Calculated properties

Formula  System  Theory  Remark  Shortest bond length Rh-Rh [Å]  Longest bond length Rh-Rh [Å]  Bond length Rh-Cl (to the adsorbate) [Å]
clean Rh(111) surface  surface Rh atom (bonded to 9 Rh, and to Cl of the adsorbate; 0.1 Å above the adsorbate-free surface's top heavy atom; one of 4 alike) beside intact adsorbed MoCl5, coverage 1.01 per nm²  r²SCAN+rVV10  includes a rearrangement of the slab  2.64  2.72  2.52